Computed values

formula, case, theory, remark, peak cross-section of the O K-edge absorption (1st of 3 peaks) [Mb], peak cross-section of the O K-edge absorption (2nd of 3 peaks) [Mb], peak cross-section of the O K-edge absorption (3rd of 3 peaks) [Mb]
amorphous InGaZnO4, "O atom (neighbours Zn at 1.96 Å (which has 4 O), Zn at 2.03 Å (4 O), In at 2.19 Å (6 O), In at 2.23 Å (6 O); 2.58 Å from the defect) at an O vacancy (charge +2; the missing O was bonded to 1 Ga and 2 Zn; nearest metals Zn at 2.2 Å, Ga at 2.5 Å, Zn at 2.8 Å, Ga at 3.1 Å and Ga at 3.5 Å), 1 eV broadening, energy scale calibrated to ZnO's measured peak", r2SCAN with half a core hole, not checked against measurements; a learned potential made the glass, 1.40, 0.77, 0.72